DFT results

Compound, Space group, Case, Functional, Remark, Surface energy [J/m²]
Ba5SrMg2Si4O16(010), P2/c, -, r2SCAN, -, 0.98
CuScS2(01-12), P3m1, -, r²SCAN+rVV10, -, 0.72
VCoNi2(001), Cmcm, -, r2SCAN, -, 2.53
Ti7Pt6Cu3N3(111), Pm-3m, -, r2SCAN, -, 1.93
KIrTe3, P21/m, (10-1) surface, r²SCAN+rVV10, -, 0.38
NaCrTiO4(001), P2_1/m, alternate slab termination, r2SCAN, may be polar, 1.24
Hf2W3Re(0001), R-3m, -, r2SCAN, -, 3.45
VO[BO2F(OH)](-111), P-1, -, r²SCAN+U+rVV10, -, 0.21
CdZn2S3, Cmc21, (100) surface, r2SCAN, -, 0.47
Sb(N3)3(110), P-1, -, r²SCAN+rVV10, -, 0.22
PbMg8Si7F48(101), P1, -, r2SCAN, may be polar, 0.57
Sc2C, P-3m1, (01-12) surface, PBEsol, -, 1.28
CuInSeS(012), I2_12_12_1, -, r2SCAN, -, 0.50
PbBiCuO2Te, P4/nmm, (001) surface, r²SCAN+rVV10, -, 0.21
Al3RuO6(01-12), R3, -, r2SCAN, -, 1.68
β-NaGaO2(100), -, -, r²SCAN+rVV10, -, 1.19